Computed values

According to PBE, KLaSn2O6 (P4/mmm) has a formation energy of -2.08 eV atom⁻¹.
At the WC level, C2Lu6SnZn (P4/mmm) shows a D(E) averaged from about 0.2 eV below to about 0.2 eV above E_F of 0.371 states/eV per atom.
According to PBEsol, hexagonal YAlO3 (P63/mmc) (+1.5% biaxial strain in the (11-20) plane) has a calculated smallest valence-to-conduction band gap at the same k-point of 3.698 eV.
At the PBE level, CdSe3Zn2 (Cm) (ordered Imm2 structure) shows an a of 7.221 Å, a lattice parameter b of 12.48 Å, a cell length c of 4.147 Å, a mass density of 5.209 g/cm^3 and an avg. NN distance r_NN of 2.514 Å.
At the GFN1-xTB (tight binding) level, GeSn7 (P-43m) (+1.6% uniaxial strain along [110]) shows a volume of 32.8 Å3/atom.
At the revPBE level, GeO4Si (F-43m) shows an effective mass of electrons of 0.52 m₀.
According to PBEsol, InN2Y (P4/nmm) has an effective mass of electrons of 0.27 m₀.
At the PBE+D3(BJ) level, ReS2Se2W (Pm) (+3% isotropic strain within the (001) plane) shows a calculated bandgap of 0.00 eV.
According to r2SCAN+D3(BJ)-ATM, zinc-blende BP (F-43m) (+2.25% biaxial strain in the (001) plane, other dimensions held) has a lowest zone-centre optic mode frequency (negative when imaginary) of 787.6 1/cm and an average high-frequency dielectric constant of 8.777. In experiments on unstrained BP (zinc-blende, F-43m), the electronic permittivity is 8.2.
At the PW91+SOC level, alpha-Zr (P63/mmc) (+3% biaxial strain in the (10-10) plane, other dimensions held) (remark: doubtful) shows an average band velocity magnitude at E_F of 2.786 10⁵ m/s.
According to r2SCAN, S5SbTa (I4mm) has a D(E) averaged from about 0.2 eV below to about 0.2 eV above E_F of 0.438 states/eV per atom.
According to r2SCAN, Mo3Ru5 (Pmm2) (-3% isotropic strain within the (001) plane) has a maximum first-shell bond length around molybdenum of 2.807 Å and a perpendicular strain ε_⊥ along the (001) normal of 2.871 %.
At the PBE+D3(BJ) level, AuInSTe (R3m) shows a D(E) averaged from about 0.2 eV below to about 0.2 eV above E_F of 0.075 states/eV per atom.
According to PBEsol, Cd2STe (P3m1) (P3m1 site ordering, fraction of unlike pairs = 25%) has a volume of 29.4 Å3/atom.
According to r2SCAN+SOC, La2Ti2O7 (Cmc21) (+3.6% shear strain between [010] and [100]) has an effective mass of electrons of 1.60 m₀.
According to HSE06@PBE, a freestanding sheet of As4I3P3 (+4% in-plane biaxial strain) (remark: doubtful) has an ionization potential (IP) of 5.66 eV.
At the PBEsol level, Ga2NP (P3m1) (-3.6% biaxial strain in the (0001) plane) shows a volume of 14.7 Å3/atom.
According to r2SCAN, HgPt3 (Pm-3m) (+1.6% (111) biaxial strain, out-of-plane dimension fixed) has an avg. NN distance r_NN of 2.872 Å, a shortest center-to-vertex distance in the Pt coordination polyhedron of 2.872 Å and a maximum first-shell bond length around platinum of 2.902 Å.
At the PBE+U level, EuGe4Ni2 (Fddd) shows a formation energy of -0.24 eV atom⁻¹.
According to Stillinger-Weber (force field), HgSeTeZn (R3m) (under uniaxial strain of +1% in the [11-20] direction) has a lowest zone-centre optic mode frequency (negative when imaginary) of 56.27 1/cm.
According to PBE, CrO9W2 (Cmmm) has a calculated bandgap of 0.00 eV.
At the GW (G₀W₀@PBE) level, Li3NbS4 (P-43m) (+2.25% biaxial strain in the (001) plane, other dimensions held) shows a calculated smallest valence-to-conduction band gap at the same k-point of 5.403 eV.
At the PBE level, As6Ga3In4P (R3m) (under uniaxial strain of -1% in the [0001] direction) shows a volume of 26.5 Å3/atom.
At the Stillinger-Weber (force field) level, Zn5HgS6 (P3m1) shows a volume of 20.6 Å3/atom.